Compound; Symmetry; System; Method; Result
ordered Be2Zr0.5Ti0.5; Immm; (001) in-plane biaxial strain of +1%, no out-of-plane cell relaxation; SOGGA; "near-Fermi-level density of states (DOS, window half-width ≈ 0.2 eV) 0.562 states/eV per atom; energy difference ΔE with respect to the unstrained lattice 2.275 meV per atom; mean in-plane stress σ_∥ (positive = tensile) 2.997 GPa"
CaAg3Ga2; Cmmm; -; r2SCAN meta-GGA; near-Fermi-level density of states (DOS, window half-width ≈ 0.2 eV) 0.325 states/eV per atom
RuIrGeSi; Cmmm; -; optPBE-vdW; near-Fermi-level density of states (DOS, window half-width ≈ 0.2 eV) 0.530 states/eV per atom
SrMgAg; P4/nmm; -; HSE06 hybrid DFT; near-Fermi-level density of states (DOS, window half-width ≈ 0.2 eV) 0.656 states/eV per atom